{"formula": "F absorbed interstitially just beneath the RhAl(110) surface with Al/Rh termination", "case": "the most weakly bound atom of an adsorbed layer of 10.6 F atoms/nm² (8 per cell), with the others left on the surface, most stable site 2.15 to 4.3 Å deep", "xc": "rev-vdW-DF2", "remark": "the layer reconstructs the surface, and other reconstructions may be lower; metastable, as a structure with a displaced host atom lies over 1 eV lower", "height of F above the clean surface's top atoms [Å]": -2.54, "distance from F to the nearest Al [Å]": 1.75, "distance from F to the nearest other F of the layer [Å]": 4.97, "Bader charge of F [e]": -0.89}
{"formula": "TS geometry for migration of atomic fluorine into Cu(100)", "case": "the most weakly bound atom of an adsorbed layer of 5.1 F atoms/nm² (3 per cell), with the others left on the surface, between its most stable site on the surface and that 2.15 to 4.3 Å deep", "xc": "rev-vdW-DF2", "remark": "the saddle leads to a state with another adatom moved", "height of F above the clean surface's top atoms [Å]": -1.26, "distance from F to the nearest Cu [Å]": 1.97, "distance from F to the nearest other F of the layer [Å]": 4.17, "Bader charge of F [e]": -0.75}
{"formula": "transition state for inward diffusion of F at CoAl(110) with mixed Al/Co termination", "case": "the most weakly bound atom of an adsorbed layer of 10.3 F atoms/nm² (7 per cell), with the others left on the surface, between its most stable site on the surface and that 2.15 to 4.3 Å deep", "xc": "rev-vdW-DF2", "remark": "the saddle leads to a state with another adatom moved", "height of F above the clean surface's top atoms [Å]": -1.99, "distance from F to the nearest Al [Å]": 1.86, "distance from F to the nearest Co [Å]": 1.87, "distance from F to the nearest other F of the layer [Å]": 3.83, "Bader charge of F [e]": -0.96}